Computed values

When HfS2 (P-3m1) with Ta on 11.1% of the Hf sites (1.7×10²¹ cm⁻³) (bulk layered crystal, periodic array of neutral dopants, at the undoped r2SCAN+rVV10 lattice, no spin-orbit coupling) is calculated with LAK on r2SCAN+rVV10 geometries (remark: not checked against measurements), the mean energy of the minority-spin Ta d level in the conduction band above the valence band edge is 2.08 eV, the minority-spin Ta d conduction-band level bottom above the VBM is 1.62 eV, the upper band edge of the Ta d level (minority spin) in the CB above the VB edge is 2.58 eV, the filling of the minority-spin CB level with Ta d character is 0.0 % and the fraction of the minority-spin Ta d conduction-band state localized on Ta is 34 %.